Computed values

r2SCAN meta-GGA gives an In atom (bonded to 6 O; 3.67 Å from the defect) at interstitial H (charge +1; as a hydroxyl; nearest metals Zn at 2.2 Å, Zn at 2.6 Å, Ga at 2.7 Å, Ga at 2.8 Å and In at 2.9 Å) in In-Ga-Zn oxide (amorphous, 1:2:1 metal atomic ratio) (remark: not checked against measurements; a learned potential made the glass; without the cell's charged background, about 0.2 eV higher per unit of positive charge; with the core hole its sign may differ) an In 1s binding energy shift without final-state effects, relative to the In average in the defect-free film of 0.01 eV and a change in the atom's initial-state In 1s binding energy on introducing the defect of 0.20 eV.

RPBE//rev-vdW-DF2 predicts that Si₂H₆* → SiH₃SiH₂* + H* on F-precovered, Si-terminated tetragonal WSi₂(112) (16.9 F/nm²) (1.24 nm² cell) (remark: the layer has a lower arrangement that the search missed; the surface itself rearranges; counts from the reactant's rearranged layer; the top may be too high, as its layer is in a higher form than the reactant's; may include a further rebuilding of the surface) has a transition-state energy relative to the gas-phase reactant of 2.38 eV.

LAK on r2SCAN geometries predicts that a Zn atom (bonded to 4 O at 1.94 to 2.15 Å) in a-InZnO (In:Zn = 1:3) (defect-free, quenched sample 7) (remark: such values missed their lab check; a learned potential made the glass; the sign means little, as η is near 1) has a ⁶⁷Zn NQCC (C_Q) of -13.7 MHz.

r2SCAN+rVV10//rev-vdW-DF2 predicts that the reaction Al(CH2CHCH2)Cl* → AlCl* + CH2CHCH2* on Al-terminated Ni2Al3(10-11) (remark: the same calculation in rev-vdW-DF2 missed its lab check) has a forward activation barrier from the adsorbed reactant of 0.83 eV.